First-principles data

At the GGA-PBEsol level, AuZnSb (P6₃mc) (biaxial ε_∥ = -1.5%, (0001) plane) (remark: doubtful) shows an elastic strain energy of 1.779 meV/atom.